r2SCAN+SOC gives an aluminum-on-germanium substitution (Al<sub>Ge</sub>) (site 5 of 5) in ordered Ge<sub>2.5</sub>Si<sub>1.5</sub>C<sub>3</sub> [No. 8] (1 in every 20 substituted) an average DOS within approximately ±0.4 eV of the Fermi level of 0.037 states/eV per atom.
PET-OMAD-S (machine-learned potential) predicts that a (10-11)-oriented surface of Sn<sub>4</sub>Ti<sub>7</sub> [No. 166] (slab thickness = 14.3 Å) has a surface energy σ of 1.7 J m-2.
LDA gives a (010)-oriented surface of CaN<sub>6</sub>Zr<sub>5</sub> [No. 12] (slab thickness = 4.9 Å) a vacuum work function of 3.0 eV.
r2SCAN gives a tellurium-on-copper substitution (Te<sub>Cu</sub>) in copper monoxide (CuO) [No. 131] (1 in every 16 substituted) an energy of substitution of 1.1 eV.
HSE06 gives NiScSi [No. 74] a computed VBM–CBM gap of 0.0 eV.
rVV10 predicts that a neutral vacant bromine site (Va<sub>Br</sub>) in vanadium dibromide (VBr<sub>2</sub>) [No. 164] (in the vanadium-rich limit, using a cell of 27 atoms) (remark: not the ground state) has a formation energy of 2.2 eV.
r2SCAN-L predicts that an arsenic-on-oxygen substitution (As<sub>O</sub>) (site 2 of 3) in Ruddlesden–Popper O<sub>7</sub>Sr<sub>3</sub>Ti<sub>2</sub> (1 in every 14 substituted) (remark: doubtful: it includes the strain energy of another functional's geometry) has an energy of substitution of 6.2 eV.
PBEsol predicts that a (100)-oriented surface of Ni<sub>5</sub>Pd<sub>2</sub>Pt<sub>2</sub> [No. 12] (slab thickness = 5.2 Å) has a vacuum work function of 4.8 eV.
r2SCAN+rVV10 predicts that Cd<sub>5</sub>PbS<sub>2</sub>Se<sub>4</sub> [No. 8] has a computed maximum bandgap in the neighbourhood of the Fermi energy of 1.081 eV and a computed E<sub>LUMO</sub> − E<sub>HOMO</sub> of 1.081 eV.
Stillinger-Weber (force field) predicts that CdSeTe<sub>2</sub>Zn<sub>2</sub> [No. 119] has a lowest optical-branch frequency at the BZ center (negative for an imaginary mode) of 70.76 1/cm.
rVV10 gives a (110)-oriented surface of B2 IrSc [No. 221] (slab thickness = 11.3 Å) a vacuum work function of 4.4 eV.
r2SCAN predicts that NbV3O8 [C2/m] has a cell volume per atom of 12 A^3/atom.
HSE06 gives a two-dimensional crystal of Br<sub>6</sub>CaSn<sub>2</sub> [No. 12] (1-layer-thick film) an electron effective mass of 0.44 m_e.
PET-OMat-S (machine-learned potential) gives a neutral Sc vacancy (site 3 of 3) in Sc3HfSn2C2 [P3m1] (32-atom cell, from the pure elements) a formation energy of 4.9 eV.
PBEsol gives CaSiZn [No. 194] an average DOS within approximately ±0.4 eV of the Fermi level of 0.274 states/eV per atom.
optB86b-vdW gives a (111)-oriented surface of A15 elemental chromium (slab thickness = 6.8 Å) (remark: doubtful: it includes the strain energy of another functional's geometry) a surface energy σ of 3.9 J m-2. In the lab, Cr (phase not stated) shows a mean surface energy of 2.3 J/m² (at melting point).
HSE06 predicts that Al<sub>2</sub>NPTi<sub>6</sub> [No. 12] has a transverse acoustic velocity v<sub>T</sub> in polycrystalline form of 4.577 km/s and a Θ<sub>D</sub> (elastic) of 612.4 K.
r2SCAN gives a (100)-oriented surface of MoN<sub>2</sub>Ti<sub>3</sub> [No. 12] (slab thickness = 8.5 Å) a mean nearest-neighbour (NN) spacing of 2.061 Å, a slab thickness d between the centres of the outermost atoms of 6.703 Å and a smallest interatomic separation of 2.000 Å.
optB88-vdW predicts that Al<sub>7</sub>CoNi<sub>3</sub>Rh<sub>3</sub> [No. 1] has an average DOS within approximately ±0.4 eV of the Fermi level of 0.503 states/eV per atom.
PBEsol predicts that a slab model of the (010) surface of KLi<sub>2</sub>Sb (approximately 14 Å thick, indexed in the unit cell of the ordered structure) has an a-axis length of 4.744 Å, a lattice parameter b of 6.454 Å, a mean nearest-neighbour (NN) spacing of 2.910 Å and an out-of-plane distance between the outermost atoms of 13.19 Å.
HISS predicts that Ba<sub>2</sub>O<sub>6</sub>SnY [No. 225] has a polycrystalline Poisson's ratio ν (Hill average) of 0.305.
SevenNet-l3i5 (machine-learned potential) predicts that Au substituting for Bi (next to 3 S) in Bi3Te2S [P-3m1] (1 in 18) (remark: doubtful: it includes the strain energy of another functional's geometry) has an energy of substitution of 1.3 eV.
HSE06 predicts that a slab model of the (100) surface of CdCl<sub>2</sub>F<sub>2</sub>Rb<sub>2</sub> (roughly 9 angstroms thick, using the ordered phase's crystallographic axes, outermost cadmium atoms replaced by zinc) has a CBM depth below vacuum of 1.8 eV.
r2SCAN predicts that a (100)-oriented surface of AgCu<sub>9</sub> [No. 12] (slab thickness = 16.2 Å) has a vacuum work function of 4.2 eV.